First-principles data

TlNiTcF6 (Imma) | DFT-HSE06 | theoretical least direct gap: 2.67 eV
intermetallic BaCaPd4Sn2 (P-6m2) | DFT-r2SCAN | states at the Fermi level per eV per atom of its element (Ba 5d): 0.46 | states at the Fermi level per eV per atom of its element (Ca 3d): 0.26 | states at the Fermi level per eV per atom of its element (Pd 4d): 0.29 | states at the Fermi level per eV per atom of its element (Sn 5s): 0.041 | states at the Fermi level per eV per atom of its element (Sn 5p): 0.86
strontium magnesium fluoride (Cmcm) | r2SCAN shifted to the HSE06 gap | onset of direct absorption at 1 per μm: 8.96 eV | theoretical onset above band gap: 0.27 eV | onset of direct absorption at 10 per μm: 9.49 eV | direct absorption at 589 nm: 0.00 per μm | efficiency of an ideal solar cell 0.5 μm thick by direct absorption: 0.0 %
sodium manganese chromium sulfide (NaMn2Cr3S8) (R3m) | DFT-r2SCAN | energy above hull: 56 meV/atom | cohesive energy: 4.00 eV/atom | density: 3.41 g/cm³
intermetallic In6GaSn2 (C2/m) | DFT-r2SCAN | plasma frequency: 7.37 eV | rms Fermi velocity: 11.6 ×10⁵ m/s | resistivity times mean free path: 11.0 ×10⁻¹⁶ Ω m² | lowest plasma frequency: 7.04 eV | highest plasma frequency: 7.71 eV | resistivity times mean free path along best axis: 10.2 ×10⁻¹⁶ Ω m²
C9H6CoN6O2 (C2/m) | r2SCAN+rVV10 shifted to the HSE06 gap | onset of direct absorption at 1 per μm: 3.19 eV | theoretical onset above band gap: 0.08 eV | onset of direct absorption at 10 per μm: 4.96 eV | direct absorption at 589 nm: 0.00 per μm | efficiency of an ideal solar cell 0.5 μm thick by direct absorption: 2.6 %
cesium indium gallium chloride (CsInGa2Cl8) (P-3) | r2SCAN+rVV10 | volume: 31.0 Å³/atom
MnFe3Al (P21/c) | DFT-r2SCAN | electrons per atom (filled shells, Mn 3d): 5.8 | band centre from the Fermi level (filled shells, Mn 3d): -2.23 eV | electrons per atom (filled shells, Fe 3d): 6.8 | band centre from the Fermi level (filled shells, Fe 3d): -2.39 eV | electrons per atom (filled shells, Al 3p): 2.7 | band centre from the Fermi level (filled shells, Al 3p): -3.58 eV